Calculated properties

Compound & System & Functional & Remark & ΔE$_{ads}$ for the molecularly adsorbed state (negative = stable) [eV] \\
\hline
a-SiO$_2$ with a surface OH coverage of 4.1 per nm² & MoCl5 adsorbed on a full inhibitor layer of phenylphosphonic acid (bound by PhPO3H2 + OH* → PC6H6O3* + H2O; 3.4 per nm²), slab cell with a surface area of 1.45 nm² & optB88-vdW//r2SCAN+rVV10 & not checked against measurements; one patch of a glass that a learned potential made; the slab has a lower form & -0.80 \\
a-HfO$_2$ with a surface OH coverage of 6.7 per nm² & (cyclopentadienyl)tris(dimethylamido)hafnium adsorbed on a full inhibitor layer of bis(dimethylamino)dimethylsilane (bound by SiMe2(NMe2)2 + H* → SiC4H12N* + C2H7N; 1.7 per nm²), less one molecule per cell,, slab cell with a surface area of 1.19 nm² & r2SCAN+rVV10 & not checked against measurements; one patch of a glass that a learned potential made & -1.43 \\
non-crystalline Si$_3$N$_4$ with 4.3 surface NH$_2$ and 4.3 surface NH per square nanometer & HfCl4 adsorbed on a full inhibitor layer of 1,2,4-triazole (bound by triazole + NH2* → C2H2N3* + NH3; 3.4 per nm²), less one molecule per cell,, slab cell with a surface area of 1.16 nm² & ωB97M-V//r2SCAN+rVV10 & not checked against measurements; one patch of a glass that a learned potential made; the slab has a lower form & -2.24 \\
bare Cu(111) & RuO4 adsorbed on a full inhibitor layer of acetic acid (bound by AcOH → C2H3O2* + ½ H2; 6.7 per nm²), less one molecule per cell,, 1.48 nm² cell & rev-vdW-DF2//r2SCAN+rVV10 & not checked against measurements; the inhibitors move aside, over an unknown barrier & -1.55 \\
amorphous Al2O3 with 7.2 OH per nm² & WF6 adsorbed on a full inhibitor layer of acetic acid (bound by AcOH + OH* → C2H3O2* + H2O; 5.4 per nm²), less one molecule per cell,, 1.11 nm² cell & ωB97M-V//r2SCAN+rVV10 & not checked against measurements; one patch of a glass that a learned potential made; the reference layer relaxed to a lower form; the slab has a lower form & -0.56 \\
Cu$_2$O(100) with bridging OH at an areal density of 5.6/nm², standing in for copper's native oxide & H2O adsorbed on a full inhibitor layer of 3-hexyne (bound by hexyne + H* → C6H11*; 2.8 per nm²), slab cell with a surface area of 1.43 nm² & r2SCAN+rVV10 & this method missed its lab check on layers' densities and losses & -0.58 \\
a-MoO$_3$ with 4.1 OH/nm² (Mo native oxide model) & acetic acid adsorbed, slab cell with a surface area of 1.46 nm² & r2SCAN+rVV10 & not checked against measurements; one patch of a glass that a learned potential made & -1.16 \\
bare W(110) & butanethiol adsorbed, 1.13 nm² cell & r2SCAN+rVV10 & - & -2.16 \\